Simulation summary

LAK predicts that Sc2AlN3 in Cmcm, No. 63 (remark: doubtful: it includes the strain energy of another functional's geometry) has a formation energy from the elements of -1.7 eV/atom.
DFT-PBEsol predicts that the (110) surface of BeFeNi2 in P4/mmm (7.2 Å film) (remark: doubtful: it includes the strain energy of another functional's geometry) has a surface energy γ of 2.7 J/m².